First-principles data

Task: estimate the r2SCAN molecular dynamics result for the recoil ejection of HF from the surface of α-cristobalite SiO₂(101) (4.9 F/nm²) with 4.9 HF/nm² added (HF launched outward along the normal with 1.106 eV, all its atoms at one velocity, no covalent anchoring, F sitting 1.21 Å lower than the highest atom, cell area 1.63 nm², 0 K, one run) (remark: may be off, as the trajectory didn't conserve energy well).
Answer: outward z-displacement of HF at time 154.3 fs 3.50 angstrom